{"compound": "WMoSeTe3", "space_group": "Pm", "method": "LAK", "electronic density of states near the Fermi level (within about 0.4 eV) [states/eV per atom]": 0.255}
{"compound": "MnCu2", "space_group": "Pnma", "system": "+1.5% uniaxial strain along [100]", "method": "PBE", "electronic density of states near the Fermi level (within about 0.4 eV) [states/eV per atom]": 0.641, "largest atomic spin magnetic moment [μB]": 3.257, "E_strain [meV atom⁻¹]": 1.207, "stress along the uniaxial loading direction (positive for tension) [GPa]": 1.640}